Computed values

A (110) slab of cubic OsAcRb2O6 [Fm-3m, No. 225] (12.3 Å film) was studied in DFT-PBEsol, where its vacuum work function equals 3.46 eV.
Within HSEsol, a (100)-oriented slab of InAu2Ni (about 8 Å thick ({110} on the underlying tetragonal axes), with Ag for the outermost In) (remark: doubtful) is found to have a vacuum work function of 4.68 eV.
Within vdW-DF3-opt2, a (110) slab of tetragonal AlCa2Sr [P4/mmm, No. 123] (5.3 Å film) is found to have a vacuum work function of 2.98 eV.
Within r2SCAN+rVV10, a (11-20) slab of rhombohedral Ga4Ni2CoCa [R-3m, No. 166] (10.0 Å film) is found to have a vacuum work function of 4.32 eV.
Within r2SCAN+D3(BJ), a (110) slab of tetragonal InNbZr2 [P4/mmm, No. 123] (12.4 Å film) is found to have a vacuum work function of 4.27 eV.
A (100) slab of orthorhombic Zn3Pt [Pmmn, No. 59] (6.5 Å film) was studied in DFT-r2SCAN (remark: doubtful), where its vacuum work function equals 4.71 eV.
Within TM, the (001) surface of TiTa5W6 [Immm] (6.8 Å film) is found to have a vacuum work function of 4.91 eV.
A (001) slab of orthorhombic Al2PtBa [Cmcm, No. 63] (7.3 Å film) was studied in HSE12s, where its vacuum work function equals 3.30 eV.
The neutral S vacancy (next to 1 Ta and 2 W) in a sheet of SnW2TaS8 (36-atom cell) was studied in DFT-PBEsol, where its vacuum work function equals 5.84 eV.
Within DFT-r2SCAN, a (110) slab of tetragonal ZrHf2C3 [I4/mmm, No. 139] (9.3 Å film) is found to have a vacuum work function of 3.96 eV.
A (110) slab of tetragonal Ru4WTa5 [P4/mmm, No. 123] (4.5 Å film) was studied in DFT-HSE06, where its vacuum work function equals 4.50 eV.
Within DFT-r2SCAN, a (110) slab of orthorhombic SnRh2 [Pnma, No. 62] (8.4 Å film) is found to have a vacuum work function of 4.48 eV.
Within r2SCAN+D3(BJ), a (111) slab of cubic In2Sc6O [Fm-3m, No. 225] (20.5 Å film) is found to have a vacuum work function of 3.90 eV.
The (100) surface of SrAu2Al2 [P4/nmm] (4.4 Å film) was studied in DFT-PBEsol, where its vacuum work function equals 3.38 eV.
Within DFT-HSE06, a (001) slab of tetragonal VTiGe [I4/mmm, No. 139] (20.8 Å film) is found to have a vacuum work function of 3.47 eV.
A (001) slab of tetragonal Ag3Te2 [P-421m, No. 113] (10.2 Å film) was studied in DFT-r2SCAN, where its vacuum work function equals 5.24 eV.